First-principles data

Calculations on the band of the Si-O stretch of OH bonded to Si (mixed with the bend of OH bonded to Si; motion of the slab's own bonds; the lower in wavenumber of 2 such; one mode per cell) at the reacting site after the step O-HfCl3* + H2O2 → O-HfCl2(OOH)* + HCl (earlier: HfCl4 binds at O-H and loses Cl as HCl) on α-cristobalite SiO$_{2}$(101) surface with 4.9 single silanol groups per nm² (1.6 nm² cell) with r2SCAN+rVV10 (remark: such values missed their lab check in r2SCAN+rVV10; the product may have lower forms) yield a harmonic wavenumber of 907 cm-1.